the junction between InAs1−xSbx (x = 0.3125) and GaSb, strained to GaSb (001) was studied in HSE06 with spin–orbit coupling, where its barrier height for electrons going from InAs0.6875Sb0.3125 to GaSb equals 0.730 eV and its calculated band gap Eg of InAs0.6875Sb0.3125 equals 0.097 eV. the junction between Al0.75Ga0.25P0.6875Sb0.3125 and AlP1−xSbx (x = 0.1875), strained to GaAs (001) was studied in HSE06 with spin–orbit coupling (remark: the electron barrier from the first layer into the second and hole barrier from the first layer into the second missed their lab checks), where its barrier height for electrons going from Al0.75Ga0.25P0.6875Sb0.3125 to AlP0.8125Sb0.1875 equals -0.246 eV. Within HSE06 with spin–orbit coupling, the junction between InxAl1−xAs (x = 0.25) and AlP1−xSbx (x = 0.5625), strained to In0.25Al0.75As (001) (remark: the electron barrier from the first layer into the second and hole barrier from the first layer into the second missed their lab checks) is found to have a barrier height for electrons going from In0.25Al0.75As to AlP0.4375Sb0.5625 of -0.198 eV. Within HSE06 with spin–orbit coupling, the junction between Ge and Ge1−xSnx (x = 0.125), strained to Ge (001) (remark: the electron barrier from the first layer into the second missed its lab check) is found to have a barrier height for electrons going from Ge to Ge0.875Sn0.125 of -0.029 eV, a barrier height for holes going from Ge to Ge0.875Sn0.125 of -0.225 eV and a calculated band gap Eg of Ge0.875Sn0.125 of 0.461 eV.